At the DFT-PBEsol level, a thin (100)-oriented layer of B2 Ta2 W1 (with a thickness of about 12 Å, orientation given in the ordered crystal's own axes) shows an electron work function of 4.4 eV. According to mBEEF, monoclinic ordered BiInS0.5Te2.5 [No. 10] has a DOS near E_F (about ±0.4 eV) of 0.362 states/eV per atom. At the mBEEF level, the (001) surface of MgPd2As [Cmcm] (10.8 Å film) (remark: doubtful: it includes the strain energy of another functional's geometry) shows a surface energy of 1.2 J/m2. At the DFT-HSE06 level, the hexagonal Ag6 Ca1 La2 (10-10) surface [No. 191] (21.4 Å thin film) shows an electron work function of 3.3 eV.